DFT-PBEsol predicts that TiSiC2 (P63mc) has a mean electron effective mass of 0.36 electron masses.
HSE06@PBE predicts that a freestanding sheet of NbReS4 (in-plane strain: +1.2%, biaxial) has an ionization potential of 5.92 eV.
Experimentally, BN (c-BN, F-43m) has a bulk modulus of 398.6 GPa. DFT (LDA) predicts that BN (P-6m2) has a bulk modulus of 155 GPa.
MACE-MPA-0 (machine-learned potential) gives Ba3Sr2Bi3 (P-4m2) a formation energy of -0.68 eV per atom.